Ge–Si bond cleavage in Ge(SiH3)(OH)2-SiH3 (a cluster model of SiGe) by HF2⁻ in aqueous solution, no further explicit waters, etchant at 1 mol/L, associative path / r2SCAN-D4/SMD//B3LYP-D4 (remark: this method missed its lab check; with so few waters the separated reactants lie too high, so the etchant seems too reactive) / ΔGRC relative to isolated reactants (T = 25 °C): -4.3 kJ mol⁻¹ / ΔG of TS1 for Ge-F bond formation at 25 °C with respect to the separate reactants: 44.2 kJ mol⁻¹ / Gibbs energy change from the separated reactants to the first intermediate (adduct) at 25 °C: 15.9 kJ mol⁻¹ / Gibbs energy of the Ge–Si cleavage transition state (TS2) at 25 °C measured from the reactants at infinite separation: 113.4 kJ mol⁻¹ / G(INT2) − G(separated reactants) at 25 °C (bond broken, new group on the center): 103.9 kJ mol⁻¹ / relative free energy of TS3 (2 H transfers, 25 °C, isolated reactants = 0): 96.7 kJ mol⁻¹
low-density amorphous InGaZnO4 (5.24 g/cm³), O atom (bonded to 2 Ga and 1 Zn; 3.79 Å from the defect) at an O vacancy holding two H (charge +2; as one H on metal and a hydroxyl; the missing O was bonded to 2 In and 2 Zn; nearest metals In at 2.0 Å, In at 2.2 Å, Zn at 2.2 Å, Zn at 2.3 Å and Ga at 3.4 Å) / HSE06 on r2SCAN geometries (remark: such values missed their lab check; a learned potential made the glass) / C_Q (e²qQ/h) of ¹⁷O: 4.88 MHz
an isolated pair of neutral Fe and Au atoms, lowest electronic state found, spin-unrestricted / scalar-relativistic r2SCAN / N↑ − N↓ at 0.8 Å separation: 3 / N↑ − N↓ at 0.9 Å separation: 3 / N↑ − N↓ at 1 Å separation: 3 / N↑ − N↓ at 1.1 Å separation: 3 / N↑ − N↓ at 1.2 Å separation: 3 / N↑ − N↓ at 1.3 Å separation: 3
AlH2⁻ + SiH3O channel of dissociative attachment to AlH2(OSiH3) in the gas phase / r2SCAN-D4//ωB97X-D3(BJ) (remark: not checked against measurements) / thermochemical onset at 0 K: 4.61 eV
AlNi3 (Pm-3m, cubic), interstitial F (F_i) diffusion / RPBE + harmonic transition-state theory on rescaled r2SCAN geometries and vibrations (remark: not checked against measurements; run without spin, though r2SCAN would give the crystal moments; most of the impurity would be trapped at vacancies, so a measured diffusivity would be lower) / log₁₀ D (D in m²/s) at 100 °C: -11.3 / log₁₀ D (D in m²/s) at 400 °C: -9.2 / log₁₀ D (D in m²/s) at 800 °C: -8.2 / activation energy for diffusion from the Arrhenius slope at 400 °C: 0.35 eV / common logarithm of the diffusion frequency factor D₀ in m²/s at 400 °C: -6.5
gaseous As(OEt)⁻, anion of: ethoxoarsenic / ωB97M-V//ωB97X-D3(BJ) / 2S+1 (ground state): 2
dipolar dissociation (DD) channel e⁻ + CF3CH2OH → H⁻ + [CF3CHOH]⁺ + e⁻ (gas phase), parent molecule: 2,2,2-trifluoroethanol / r2SCAN-D4//ωB97X-D3(BJ) (remark: not checked against measurements) / thermochemical onset at 0 K: 11.50 eV
dipolar dissociation (DD) channel e⁻ + AsHF → F⁻ + [AsH]⁺ + e⁻ (gas phase) / r2SCAN-D4//ωB97X-D3(BJ) (remark: not checked against measurements) / thermochemical onset at 0 K: 10.74 eV
Ru(0001), with a quarter layer of O in hcp hollows (2×2), Hf atom (bonded to 4 I, and to O and 2 Ru of the surface) of intact adsorbed HfI4, coverage 0.99 per nm² / RPBE ΔSCF on r2SCAN+rVV10 geometries (remark: not checked against measurements; partly dissociated, with a bond stretched by over 18%; a bond of the surface opens; less sure for a transition metal in a compound) / Hf 4f7/2 chemical shift from hafnium bonded to 4 I in the free HfI4 molecule, vacuum-referenced by adding the adsorbate-free surface's work function: -2.48 eV
*SiH4 → *SiH3 + *H on Mo(110) predosed with fluorine to 7.1 atoms nm⁻², surface cell area 1.12 nm² / harmonic transition-state theory on rev-vdW-DF2 (remark: this method missed its lab check on clean surfaces' barriers; the layer rearranges into a higher form than its reference, and a lower one may exist; an adsorbed state may be short-lived) / log10 of the reverse rate constant in s⁻¹ at 300 °C, per site at unit coverages: 10.8
first transition state in the aqueous oxidation of the Ga-As bond of Ga(OH)2(H2O)-AsH2 (a cluster model of GaAs) by HO2⁻, 3 further explicit waters, etchant at 1 mol/L, multistep oxidation; at this point: As-O forms, O-O breaks and 2 H transfers / B3LYP-D4/C-PCM / r(Ga–As_leaving): 2.457 Å / abs(ν_imag): 542 cm⁻¹
a-SiCN:H (21 at.% H, Si46N32C26H28), one H2 molecule, most favorable site in one cell, center to nearest glass atom 2.42 Å before insertion, shortest contact after insertion 2.38 Å for H–H / r2SCAN+rVV10 (remark: not checked against measurements; the glass is a bond-switching model; for the intact gas, which may also react with the glass) / incorporation energy relative to the isolated gas species (negative if bound): -0.15 eV / zero-point vibrational energy (ZPVE) correction to the solution energy: 0.05 eV
the reaction CH3NC(CH3)NCH* + O* → CH3NC(CH3)NC* + OH* on Cu(111) / rev-vdW-DF2 (remark: this method missed its lab check) / Ea relative to separately adsorbed reactants: 0.84 eV
amorphous HfO2 with 6.7 OH per nm², C atom (bonded to 3 H and C; one of 2 alike) of intact adsorbed acetylacetone (enol), coverage 0.84 per nm² / PBEsol ΔSCF on r2SCAN+rVV10 geometries (remark: its lab check passed, but had no case like this; one small patch, and a learned potential made the glass) / C 1s core ionization energy (relative to the vacuum level of the surface with no adsorbate, calibrated using one experimental peak): 289.86 eV
substitutional defect Ge_Sn in an unsupported 1T-SnSe2 sheet one monolayer thick / rev-vdW-DF2 (remark: a further charge may be stable) / stable charge state at midgap Fermi level: 0.00 e
interfacial Sn in the Mo(110)/Al2O3(0001) coincidence interface (alpha polymorph of Al2O3, Al-terminated), most compressed Mo site, solute density 1/0.77 nm⁻², coincidence cell 11:4, twist 7.1°, ε(Al2O3) = 2.4%, -3.9% / r²SCAN (remark: not checked against measurements; an idealized interface, with no sites tried inside the Al2O3; the cell's two interfaces act on each other across the thin layer) / solute binding energy relative to a substitutional site in bulk Mo, negative if bound: 0.94 eV
Pt(111) with 3.7 F per nm² on its terrace, etch step *PtF + *F → PtF2(g) (the Pt is an adatom, and takes F from the terrace), 1.07 nm² cell / r2SCAN+rVV10 (remark: its electronic state is in doubt; the open-shell product is less sure) / ZPE correction to ΔEr to the separated products: -0.01 eV
bare Ru(0001) surface versus a methylated amorphous SiO2 surface used to model SiOCH, with 2.8 Si-CH3 and 1.4 OH per nm², initial uptake of tricarbonyl(2,3-dimethylbutadiene)ruthenium after the inhibitor 3-hexyne (100 Pa; a full layer wherever it stays), p_precursor = 10 Pa / transition-state theory on rev-vdW-DF2//r2SCAN+rVV10 (no better than guessing on published processes) (remark: this method missed its lab check on sticking probabilities; first steps on ideal surfaces, not a film's selectivity; one patch of a glass that a learned potential made; the slab may have a lower form; this approach missed its lab check on selectivity; uptake on Ru(0001) is rough; uptake on SiOCH may be too low) / log10 of the Ru(0001)/SiOCH uptake rate ratio at 150 °C: -12.3
α-AlF3, (11-20) surface, reaction Al* + 3 F* + 2 SiCl4(g) → Al vacancy + AlFCl2(g) + 2 SiFCl3(g) at a top Al atom (originally bonded to 5 F), 1.39 nm² surface cell / rev-vdW-DF2//r2SCAN+rVV10 (remark: r2SCAN+rVV10 missed its lab check on which materials etch) / overall reaction energy, normalised to the number of atoms removed: 3.04 eV
gaseous Ti(SiH3)4, name: tetrakis(silyl)titanium / ωB97M-V//ωB97X-D3(BJ) / Ti 3d contribution to the orbital occupied by the extra electron at the optimized anion geometry: 95 % / excess-electron orbital RMS radius (optimised anion): 1.2 Å
hcp Ru(0001) / Ti-terminated Mn5Si3-type Ti5Si3(10-10) junction, stack given from the bottom upwards, 17:3 matched surface cells, coherency strain up to 2.5%, azimuthal misorientation 13° between successive crystals' close-packed rows / GGA-PBEsol (remark: the same calculation in r2SCAN missed its lab check; an idealized interface) / Ru/Ti5Si3 work of adhesion, Ru lower and Ti5Si3 upper: 5.00 J/m2
a-Ga-Zn-O (cation ratio Ga:Zn = 1:2), Zn atom (neighbours O at 1.93, 1.96 and 2.11 Å; H at 1.71 Å; nearest metal Zn at 2.84 Å; 1.71 Å from the defect) at an O vacancy holding one H (charge +1; as H on metal; the missing O was bonded to 4 Zn; nearest metals Zn at 1.8 Å, Zn at 2.0 Å, Zn at 2.5 Å, Zn at 3.0 Å and Ga at 3.0 Å) / LAK ΔSCF on r2SCAN geometries (remark: not checked against measurements; a learned potential made the glass; without the cell's charged background, about 0.2 eV higher per unit of positive charge) / ΔEB(Zn 2p) with respect to the pristine-film Zn average: 0.15 eV
zinc-blende InP, N–H complex (N_P–H_i), lowest-energy structure taken separately for each charge / HSE / ε(+1/0) − E_VBM at ΔV/V = -1.5% (hydrostatic): 1.284 eV / thermodynamic transition level +1/0 above the valence band edge for -2% biaxial strain on (001), in the most stable defect orientation: 1.206 eV / defect level E(+1/0) − Ev in the most stable orientation, uniaxially stressed along [110] to -1% strain: 1.233 eV / defect level E(+1/0) − Ev in the most stable orientation, uniaxially stressed along [110] to +1% strain: 1.261 eV
gas-phase dissociative electron attachment e⁻ + PhSH → C6H5S⁻ (SMILES [S]c1ccccc1) + H, parent molecule: benzenethiol / B2GP-PLYP-D3(BJ)//ωB97X-D3(BJ) (remark: not checked against measurements) / thermochemical onset at 0 K: 1.01 eV